{"compound": "Mg4In5Al", "space_group": "P4/m", "method": "DFT-r2SCAN", "ε″ (interband, 0.5 eV)": 129, "ε″ (interband, 0.75 eV)": 70, "ε″ (interband, 1 eV)": 54, "ε″ (interband, 1.25 eV)": 47, "ε″ (interband, 1.5 eV)": 36, "ε″ (interband, 2 eV)": 21}
{"compound": "Zr5C4O", "space_group": "R-3m", "method": "DFT-r2SCAN", "bulk modulus [GPa]": 219}
{"compound": "KGaW2O8", "space_group": "P-3m1", "method": "DFT-r2SCAN", "nearest-neighbour W–O distance [Å]": 1.74, "nearest-neighbour Ga–O distance [Å]": 1.95, "nearest-neighbour K–O distance [Å]": 2.83}
{"compound": "K2Cu3RhF12", "space_group": "C2", "method": "DFT-r2SCAN", "energy separation to the next valence band of the same spin [eV]": 0.01}